Calculated properties

BaCuGe3 [I4mm], La substituting for Ba, 1 in 5 / r2SCAN / electronic DOS in a window of about ±0.4 eV centered on the Fermi energy 0.258 states/eV per atom
(010) MgY3Pd2CuAl2 surface [Amm2], 18.5 Å thick / r²SCAN+rVV10 / surface energy σ 1.67 J m⁻²